Simulation summary

Q: What does r2SCAN ΔSCF give for an O interstitial complexed with an O interstitial (O<sub>i</sub>–O<sub>i</sub>) in ordered Hf<sub>0.5</sub>Zr<sub>0.5</sub>O<sub>2</sub> (#7) (polar orthorhombic phase, Hf and Zr in alternate (001) planes, charge +2, on the O site with 2 Hf at 2.04 to 2.13 Å and 1 Zr at 2.17 Å and the O site with 2 Zr at 2.04 to 2.16 Å and 1 Hf at 2.13 Å, atom: Hf with 8 O at 2.01 to 2.69 Å, 2.1 Å from the defect) (remark: such values missed their lab check, which had only other elements; the frozen core may make Hf's shifts 10 to 20% too large)?
A: The Hf 4f binding energy shift with respect to the pristine bulk is 0.34 eV, the Hf 4f initial-state CLS vs. defect-free bulk is 0.34 eV and the final-state contribution to the Hf 4f core-level shift relative to the perfect crystal is 0.00 eV.

Q: What does HSE06 ΔSCF on r2SCAN geometries give for a F-on-O substitution complexed with a vacancy on the Hf sublattice (F<sub>O</sub>–V<sub>Hf</sub>) in monoclinic HfO<sub>2</sub> (#14) (charge -3, on the O site with 3 Hf at 2.04 to 2.14 Å, atom: Hf with 6 O at 2.05 to 2.23 Å and 1 F at 2.16 Å, 2.2 Å from the defect) (remark: such values missed their lab check, which had only other elements; the frozen core may make Hf's shifts 10 to 20% too large)?
A: The Hf 4f binding energy shift with respect to the pristine bulk is -0.37 eV.

Task: estimate the HSE06 ΔSCF result for a Hf atom (bonded to 5 O at 1.90 to 2.14 Å; 2.4 Å from the defect's centre; 0.6 Å into the amorphous HfO2 from the interface) at an O vacancy (charge +2; 2.7 Å into the amorphous HfO2 from the interface) in a stack of amorphous HfO2 on amorphous SiO2 (remark: atoms' shifts narrowly missed their lab check; one small model of the interface; includes a wider rearrangement of the stack; the frozen core made Hf's shifts 21% too large in test molecules).
Answer: Hf 4f core-level shift relative to the same atom in the defect-free structure 0.71 eV

Q: What does r2SCAN ΔSCF on HSE06 geometries give for a Hf atom (bonded to 6 O at 2.02 to 2.35 Å; 5.0 Å into the amorphous HfO2 from the interface) in a stack of amorphous La<sub>2</sub>O<sub>3</sub> on an amorphous HfO<sub>2</sub> substrate (remark: atoms' shifts narrowly missed their lab check; one small model of the interface; the frozen core made Hf's shifts 21% too large in test molecules)?
A: The Hf 4f XPS peak shift towards higher binding energy from the average position inside the amorphous HfO<sub>2</sub> is -0.28 eV.

Q: What does HSE06 ΔSCF give for a Hf atom (bonded to 7 O at 1.92 to 2.53 Å; 3.5 Å into the amorphous HfO2 from the interface) in a stack of HfO2 on In-terminated InAs(001) (remark: atoms' shifts narrowly missed their lab check; one small model of the interface; the frozen core made Hf's shifts 21% too large in test molecules)?
A: The Hf 4f XPS peak shift towards higher binding energy from the average position inside the amorphous HfO<sub>2</sub> is -0.19 eV.

Q: What does r2SCAN ΔSCF give for a Hf atom (bonded to 6 O at 1.98 to 2.40 Å; 3.4 Å into the monoclinic HfO2(010) from the electrode's outer plane) in a stack of TiN(001)/m-HfO<sub>2</sub>(010)/TiN(001) stack with 3.7 extra O atoms per nm² (remark: atoms' shifts narrowly missed their lab check; one small model of the interface; the shift's zero is unsure by a few tenths of an eV; the frozen core made Hf's shifts 21% too large in test molecules)?
A: The ΔBE(Hf 4f) vs. the mean in monoclinic HfO<sub>2</sub>(010) at 3–5.5 Å from the metal is -0.34 eV.

Task: estimate the PBEsol ΔSCF on HSE06 geometries result for a Hf atom (bonded to 5 O at 1.94 to 2.32 Å and 1 Zr at 3.38 Å; 1.8 Å from the defect's centre; 1.5 Å into the orthorhombic Hf0.5Zr0.5O2 from the interface) at an O vacancy (charge -2; 1.8 Å into the orthorhombic Hf0.5Zr0.5O2 from the interface) in a stack of Hf<sub>0.5</sub>Zr<sub>0.5</sub>O<sub>2</sub> (orthorhombic, (100) orientation) on SiO<sub>2</sub> (amorphous) (remark: atoms' shifts narrowly missed their lab check; one small model of the interface; the alloy is an ordered stand-in; the frozen core made Hf's shifts 21% too large in test molecules).
Answer: core-level Hf 4f binding-energy shift (relative to the mean line inside the orthorhombic Hf0.5Zr0.5O2 without the defect) -1.65 eV, initial-state part of the Hf 4f shift (relative to the mean line inside the orthorhombic Hf0.5Zr0.5O2 without the defect) -1.00 eV and total minus initial-state Hf 4f binding-energy shift, both referenced to the average inside orthorhombic Hf<sub>0.5</sub>Zr<sub>0.5</sub>O<sub>2</sub> without the defect -0.65 eV

Q: What does r2SCAN ΔSCF on HSE06 geometries give for a Hf atom (bonded to 5 O at 1.97 to 2.21 Å and 1 Sb at 3.34 Å; bonded to the added Sb; 2.4 Å into the amorphous HfO2 from the interface) at a Si dangling bond (backed by three Si) with Sb in place of the Si (charge 0; 0.3 Å into the Si from the interface) in a stack of Si(001)–HfO<sub>2</sub> interface (remark: atoms' shifts narrowly missed their lab check; one small model of the interface; the frozen core made Hf's shifts 21% too large in test molecules)?
A: The Hf 4f binding energy shift relative to the average inside the defect-free amorphous HfO<sub>2</sub> is 0.01 eV.

Q: What does r2SCAN ΔSCF on HSE06+D3(BJ) geometries give for a Hf atom (bonded to 8 O at 1.93 to 2.74 Å; 1.9 Å from the defect's centre; 2.9 Å into the amorphous HfO2 from the interface) at an O dangling bond (backed by two Hf) (charge -1; 1.5 Å into the amorphous HfO2 from the interface) in a stack of a-HfO<sub>2</sub> on monolayer WSe<sub>2</sub> (remark: atoms' shifts narrowly missed their lab check; one small model of the interface; the frozen core made Hf's shifts 21% too large in test molecules)?
A: The Hf 4f core-level shift relative to the same atom in the defect-free structure is -0.57 eV.

Q: What does r2SCAN ΔSCF give for a Hf atom (bonded to 5 O at 2.02 to 2.19 Å and 2 Pt at 2.63 to 3.39 Å; 2.3 Å into the amorphous HfO2 from the electrode's outer plane) in a stack of Pt(111)/amorphous HfO<sub>2</sub>/Pt(111) stack (remark: atoms' shifts narrowly missed their lab check; one small model of the interface; the stack has a lower, rebuilt form; the shift's zero is unsure by a few tenths of an eV; the frozen core made Hf's shifts 21% too large in test molecules)?
A: The Hf 4f BE shift (reference: mean peak position in amorphous HfO<sub>2</sub>, 3–5.5 Å from the metal) is -0.54 eV.

Task: estimate the r2SCAN ΔSCF on HSE06+D3(BJ) geometries result for a Hf atom (bonded to 6 O at 1.92 to 2.42 Å; 5.7 Å into the amorphous HfO2 from the interface) in a stack of a-HfO<sub>2</sub> on monolayer MoS<sub>2</sub> (remark: atoms' shifts narrowly missed their lab check; one small model of the interface; the frozen core made Hf's shifts 21% too large in test molecules).
Answer: Hf 4f XPS peak shift towards higher binding energy from the average position inside the amorphous HfO<sub>2</sub> -0.29 eV

Q: What does PBEsol ΔSCF on HSE06 geometries give for a Hf atom (bonded to 5 O at 1.95 to 2.26 Å; 2.1 Å from the defect's centre; 0.4 Å into the amorphous HfO2 from the interface) at an O vacancy (charge 0; 0.3 Å into the amorphous Al2O3 from the interface) in a stack of amorphous HfO2 on amorphous Al2O3 (remark: atoms' shifts narrowly missed their lab check; one small model of the interface; the frozen core made Hf's shifts 21% too large in test molecules)?
A: The Hf 4f core-level shift relative to the same atom in the defect-free structure is -0.54 eV, the initial-state contribution to the Hf 4f core-level shift relative to the same atom without the defect is -0.23 eV and the Hf 4f ΔBE, final-state part (with defect minus without, same atom) is -0.31 eV.

Q: What does PBEsol ΔSCF on r2SCAN geometries give for a Hf atom (bonded to 7 O at 2.01 to 2.30 Å; 5.2 Å into the amorphous HfO2 from the electrode's outer plane) in a stack of Ru(0001)/amorphous HfO<sub>2</sub>/Ru(0001) stack (remark: atoms' shifts narrowly missed their lab check; one small model of the interface; the stack has a lower, rebuilt form; the shift's zero is unsure by a few tenths of an eV; the frozen core made Hf's shifts 21% too large in test molecules)?
A: The Hf 4f BE shift (reference: mean peak position in amorphous HfO<sub>2</sub>, 3–5.5 Å from the metal) is -0.39 eV, the initial-state Hf 4f CLS relative to the average line 3 to 5.5 Å into the amorphous HfO<sub>2</sub> from the metal is -0.46 eV and the final-state contribution to the Hf 4f core-level shift relative to the mean line in amorphous HfO<sub>2</sub> 3 to 5.5 Å from the metal is 0.07 eV.

Task: estimate the PBEsol ΔSCF on HSE06 geometries result for a Hf atom (bonded to 6 O at 1.93 to 2.31 Å; 7.0 Å into the amorphous HfSiO4 from the interface) in a stack of Si(001)–HfSiO<sub>4</sub> interface (remark: atoms' shifts narrowly missed their lab check; one small model of the interface; a final state kept from drawing electrons into an empty level; the frozen core made Hf's shifts 21% too large in test molecules).
Answer: Hf 4f XPS peak shift towards higher binding energy from the average position inside the amorphous HfSiO<sub>4</sub> -0.58 eV, Hf 4f XPS shift (initial-state part, referenced to the average peak position inside the amorphous HfSiO<sub>4</sub> film) -0.69 eV and final-state screening component of the Hf 4f XPS shift from the mean line in the bulk-like region of the amorphous HfSiO<sub>4</sub> 0.11 eV

Task: estimate the PBEsol ΔSCF on HSE06 geometries result for a Hf atom (bonded to 6 O at 1.94 to 2.49 Å; 3.0 Å from the defect's centre; 0.6 Å into the amorphous HfO2 from the interface) at an O vacancy with added 2 H (charge +4; 2.1 Å into the amorphous In2O3 from the interface) in a stack of amorphous HfO2 on amorphous In2O3 (remark: atoms' shifts narrowly missed their lab check; one small model of the interface; the passivant doesn't stay bonded at the defect; the frozen core made Hf's shifts 21% too large in test molecules).
Answer: Hf 4f binding energy shift relative to the average inside the defect-free amorphous HfO<sub>2</sub> 0.78 eV, initial-state term of the Hf 4f XPS chemical shift, measured from the mean peak position within the amorphous HfO<sub>2</sub> layer of the model without the defect 0.83 eV and screening contribution to the Hf 4f binding-energy shift with respect to the average inside the a-HfO<sub>2</sub> without the defect -0.05 eV